Calculated properties

Crystal  Space group  System  Functional  Remark  Result
tetragonal neptunium diarsenide  P4/nmm, no. 129  (100) surface, 7.8 Å thick film  DFT (LDA)  -  E_vac − EF 4.10 eV
RhPt2CuNi4  I4/mmm  -  MACE-MPA-0 (machine-learned potential)  -  single-crystal elastic constant C44 126.2 GPa; frequency of the highest optical mode at Γ in the computed cell 253.9 cm-1; mixing energy relative to RhPt₂Cu₅ and RhPt₂Ni₅ in the I4/mmm structure -4.586 meV atom⁻¹; ν (Hill average) 0.313; longitudinal wave speed cL in a polycrystal 5.117 km s⁻¹; shear sound speed (polycrystalline) 2.671 km s⁻¹
monoclinic SrRhBi  P2₁/m, no. 11  -  DFT-r2SCAN  -  a 5.733 Å; cell length b 4.589 Å; unit-cell parameter c 7.125 Å; mass density 7.339 g/cm^3; average nearest-neighbour interatomic distance 2.794 Å; cell angle beta (conventional cell) 105.3 degrees
Ca2ZnO3  Immm  neutral Ca-on-Zn antisite, 30-atom cell, from the pure elements  DFT-r2SCAN  -  E_form -3.45 eV
rhombohedral Sn₃Ge₁₁  R3m, no. 160  Si-for-Sn substitution (Si_{Sn}) (site 2 of 3), 1 out of 9  BEEF-vdW  -  DOS within ~0.4 eV of EF 0.058 states/eV per atom
orthorhombic TaV₂Si₆  C222, no. 21  -  DFT-r2SCAN  -  DOS within ~0.4 eV of EF 0.380 states/eV per atom
trigonal Bi₄As₂S₃  P3̄m1, no. 164  Ge-for-As substitution (Ge_{As}), 1 out of 8  SCAN  doubtful: it includes the strain energy of another functional's geometry  energy of substitution 1.17 eV
monoclinic Ag₂SnTe₃  Cc, no. 9  -  r²SCAN+D3(BJ)  doubtful: it includes the strain energy of another functional's geometry  formation enthalpy -0.13 eV atom⁻¹